Calculated properties

crystal & space group & method & formation energy [eV per atom] \\
\hline
CoPt2Al4 & R-3m & AM05 & -0.87 \\
Zr4N3 & Cmmm & rMS-RPBEl & -1.46 \\